Computed values

* Na₂O₆TeTi in #148: DFT (r2SCAN) lowest optical phonon at the zone centre (negative if imaginary) 74.64 cm⁻¹
* Al₃InN₃Sb in #156: r2SCAN+rVV10 lowest optical phonon at the zone centre (negative if imaginary) 26.63 cm⁻¹
* Ba₂MgO₆Se in #225: DFT (PBEsol) lowest optical phonon at the zone centre (negative if imaginary) 134.9 cm⁻¹, birefringence (extraordinary less ordinary index) 0.000
* GaInSSe in R3m: DFT (r2SCAN) (remark: doubtful: the cell's symmetry or starting geometry may have kept it from a lower structure) lowest optical phonon at the zone centre (negative if imaginary) -39.98 cm⁻¹
* β-As₂Te₃ in #166: rVV10 lowest optical phonon at the zone centre (negative if imaginary) -45.14 cm⁻¹
* F₃I in #36, under 2 GPa pressure: rVV10 lowest optical phonon at the zone centre (negative if imaginary) 37.28 cm⁻¹
* Al₂As₄Ga₅Sb₃ in #160, under biaxial strain of -1.5% in the (101̄0) plane: SevenNet-0 (machine-learned potential) lowest optical phonon at the zone centre (negative if imaginary) 22.75 cm⁻¹
* C₄CaY in #65, uniaxially strained by +3% along [001], zero transverse strain: DFT (PBEsol) lowest optical phonon at the zone centre (negative if imaginary) 92.34 cm⁻¹
* Sr2AlNbO6 in Fm-3m, +3% biaxial strain in the (111) plane: DFT (PBEsol) lowest optical phonon at the zone centre (negative if imaginary) -44.52 cm⁻¹
* Ba₂CdH₆ in #225: DFT (r2SCAN) lowest optical phonon at the zone centre (negative if imaginary) 92.21 cm⁻¹, mean electronic relative permittivity 5.013, long-wavelength refractive index (mean over directions) 2.239, birefringence (extraordinary less ordinary index) 0.000
* MoPd₄ in #87, under biaxial strain of +3% in the (001) plane: MEAM (force field) lowest optical phonon at the zone centre (negative if imaginary) 114.3 cm⁻¹
* F₆SnZn in #149: PET-MAD-S 1.6 (machine-learned potential) lowest optical phonon at the zone centre (negative if imaginary) 121.7 cm⁻¹
* NiAs-type BaO in #194, -1.2% strain applied along the [11̄00] axis: DFT (PBEsol) lowest optical phonon at the zone centre (negative if imaginary) 82.01 cm⁻¹, mean electronic relative permittivity 4.671, long-wavelength refractive index (mean over directions) 2.161; vs lab value: unstrained BaO (Fm-3m): electronic permittivity = 4 (square of refractive index), refractive index = 1.98 (at 589.3 nm, 293 K)
* Pt₅Zr in #65: SevenNet-0 (machine-learned potential) lowest optical phonon at the zone centre (negative if imaginary) 45.00 cm⁻¹
* CInTiW in #186: PET-OMat-S (machine-learned potential) lowest optical phonon at the zone centre (negative if imaginary) 58.15 cm⁻¹
* NiPtS₄ in #10: r2SCAN+D3(BJ) lowest optical phonon at the zone centre (negative if imaginary) 142.1 cm⁻¹
* AgNi₅ in #123: EAM (force field) lowest optical phonon at the zone centre (negative if imaginary) 70.95 cm⁻¹
* GaB3As3Bi in P3m1: PET-OMAD-S (machine-learned potential) lowest optical phonon at the zone centre (negative if imaginary) 50.89 cm⁻¹
* ScAlN2 in P3m1, -0.75% uniaxial strain along [11-20]: DFT (PBEsol) lowest optical phonon at the zone centre (negative if imaginary) 203.1 cm⁻¹, mean lattice thermal conductivity at 300 K 69.83 W/(m K), lattice thermal conductivity across the c axis at 300 K 75.90 W/(m K), lattice thermal conductivity along the c axis at 300 K 57.68 W/(m K), mean lattice thermal conductivity at 300 K with a single isotope of each element 69.86 W/(m K)
* KHBr2 in R-3m, on the lattice of KHCl2: vdW-DF2 lowest optical phonon at the zone centre (negative if imaginary) 76.79 cm⁻¹
* InIrRhTi in #119, under biaxial strain of -0.5% in the (001) plane: hybrid DFT (HSE06) lowest optical phonon at the zone centre (negative if imaginary) 141.8 cm⁻¹
* chalcopyrite Sb₂SnZn, under biaxial strain of +3.6% in the (001) plane: DFT (r2SCAN) lowest optical phonon at the zone centre (negative if imaginary) 51.27 cm⁻¹
* Se₂Te in #5, -3% strain applied along the [010] axis: HSE06+D3 lowest optical phonon at the zone centre (negative if imaginary) 99.43 cm⁻¹
* B3 AlSb, ε_biax = -3.6% in the (001) plane, all other strains zero: DFT (r2SCAN) lowest optical phonon at the zone centre (negative if imaginary) 340.3 cm⁻¹
* Ga3AlN4 in R3m, -0.8% uniaxial strain along [11-20]: GFN1-xTB (tight binding) lowest optical phonon at the zone centre (negative if imaginary) 74.42 cm⁻¹
* HfP₂V₃ in #107, ε_biax = +1.5% in the (110) plane, all other strains zero: DFT (r2SCAN) lowest optical phonon at the zone centre (negative if imaginary) 110.0 cm⁻¹
* Ba3LaO4 in I4/mmm: DFT (PBEsol) lowest optical phonon at the zone centre (negative if imaginary) -59.55 cm⁻¹
* MgGeN2 in P3m1: DFT (PBEsol) lowest optical phonon at the zone centre (negative if imaginary) 157.4 cm⁻¹
* ZrInZn2 in P4/mmm: hybrid DFT (HSE06) lowest optical phonon at the zone centre (negative if imaginary) 109.5 cm⁻¹
* Ti3Pd5 in P4/mmm, +0.8% biaxial strain in the (110) plane: DFT (PBEsol) lowest optical phonon at the zone centre (negative if imaginary) 64.00 cm⁻¹
* Ag₂Sc₃Zn in #123: hybrid DFT (HSE06) lowest optical phonon at the zone centre (negative if imaginary) 81.55 cm⁻¹
* ordered CaCuP₀.₅As₀.₅ in #187, +0.8% strain applied along the [11̄00] axis: DFT (PBEsol) lowest optical phonon at the zone centre (negative if imaginary) 91.24 cm⁻¹